We ran RPBE//rev-vdW-DF2 on the reaction cyclo[CH(SiH3)CHCHCHCH]* → (Cp)* + SiH3* on Si/Ti-terminated C54-TiSi2(131) (axes a < b < c) (remark: not checked against measurements) and found that its reaction energy with each species adsorbed separately is -1.52 eV.

When the reaction Ru(PhEt)(Et-chd) → Ru(PhEt)* + Et-chd* (Ru(PhEt)(Et-chd) = (1-ethyl-1,4-cyclohexadiene)(ethylbenzene)ruthenium) at a full inhibitor layer of acetic acid (bound by AcOH → C2H3O2* + ½ H2; 5.6 per nm²) on clean TiN(100) (supercell area of 1.78 nm²) is calculated with optB88-vdW//r²SCAN+rVV10 (remark: not checked against measurements; a structure isn't fully relaxed; from a constrained structure, not a true saddle; its electronic state is in doubt), the activation energy E_a referenced to the adsorbed state is 4.80 eV.

We ran ωB97X-D3(BJ) on gaseous P(NMe2)2 (name: bis(dimethylamido)phosphorus) and found that its Hirshfeld charge on P is 0.07 e, its Hirshfeld charge on each NMe2 ligand is -0.04 e, its unpaired spin population on phosphorus from Hirshfeld analysis is 0.68 and its Hirshfeld (stockholder) spin population of each dimethylamido moiety is 0.16.

When an N atom (in C6H18N3Ti; bonded to 2 C and Ti, and to Ru of the surface; one of 2 alike) of the adsorbed product of the step Ti(NMe2)4 → Ti(NMe2)3* + NMe2* on bare Ru(0001) (coverage 0.99 per nm²) is calculated with r²SCAN+rVV10 (remark: the product may have lower forms), the internuclear distance of the nitrogen-carbon bond is 1.46 Å, the internuclear distance of the nitrogen-titanium bond is 2.04 Å, the N(adsorbate)-Ru(surface) bond distance is 2.19 Å and the z coordinate relative to the highest non-hydrogen atom of the slab without adsorbate is 2.3 Å.

When a Li_Ge center in α-GeSe (Δμ_i = 0 for all elements, relative to the elemental phases) is calculated with rev-vdW-DF2 with HSE06 band edges (remark: not checked against measurements), the ΔH_f (E_F = E_VBM + E_g/2) is -1.34 eV and the favored charge state for the Fermi level at the gap center is -1 e.

We ran ωB97X-D3(BJ) on the gas-phase oxidative addition Pt(CH3)2(CO) + SiH4 → PtH(SiH3)(CH3)2(CO) (remark: the bond is only partly broken in the product) and found that its ΔS_r(T = 298 K, P = 1 bar) is -142.2 J/(mol K) and its zero-point vibrational energy contribution to the heat of reaction is 10.4 kJ mol⁻¹.

When the band of the antisymmetric Si-H stretch of SiH2 bonded to C and Si (one mode per cell) at the reacting site after the step SiH3CH3(g) → SiH2CH3* + H* (at an adatom and the nearest rest atom (bare Si and bare Si)) on clean Si(111)-2×2 with adatoms (simulation cell of 1.5 nm²) is calculated with DFT (PBEsol) (remark: the product may have lower forms), the average interatomic distance in the bonds that stretch is 1.504 Å.

When a Sb_Ga center in ZnGaInO4 [P2/m, #10] (no cation disorder, lowest-energy defect geometry at each charge) is calculated with DD-r²SCAN (remark: not checked against measurements), the ε(+2/0) − E_v is 3.26 eV, the ∂(ε(+2/0) − E_VBM)/∂P is 0 meV/GPa and the shift per unit pressure of the (+2/0) trap depth measured from the conduction band edge, E_C − E_T is 23 meV/GPa.

We ran PBEsol + defect scattering theory on a Zr_Rh center in Rh [Fm-3m, #225] and found that its specific residual resistivity (dilute limit) is 2.65 μΩ cm per at.%.

We ran r2SCAN meta-GGA on an O atom (bonded to 3 In; 3.17 Å from the defect) at an O vacancy (charge 0; the missing O was bonded to 2 In and 2 Zn; nearest metals Zn at 1.8 Å, In at 1.9 Å, Zn at 2.2 Å, In at 2.5 Å and In at 2.9 Å) in amorphous multicomponent oxide with In, Ga and Zn cations in a mole ratio of 2:1:2 (remark: such values missed their lab check; a learned potential made the glass; it may ionize in a larger cell) and found that its ¹⁷O QCC (C_Q) is 4.70 MHz and its η_Q is 0.24.

When gaseous GaPhCl2⁻ (doublet, anion of: dichloro(phenyl)gallium) is calculated with ωB97X-D3(BJ), the Hirshfeld charge on Ga is 0.15 e, the Hirshfeld charge on the phenyl ligand is -0.39 e, the Hirshfeld (stockholder) charge of each Cl atom is -0.38 e, the unpaired spin population on gallium from Hirshfeld analysis is 0.69, the Hirshfeld spin population on the phenyl ligand is 0.14 and the Hirshfeld spin on each Cl is 0.09.

When a surface O atom (bonded to 2 Hf; 3.6 Å below the adsorbate-free surface's top heavy atom) beside intact adsorbed SiMe2(NMe2)2 on HfO2(-111) (monoclinic, fluorinated, F coverage 18.3 nm⁻²) (adsorbed at an areal density of 0.76/nm²) is calculated with r²SCAN on r²SCAN+rVV10 geometries (remark: the surface is metastable, as it has a lower form; a bond of the surface opens), the ground-state q_Bader(O) is -1.18 e and the Bader charge of O with the core hole (hole charge included) is -0.72 e.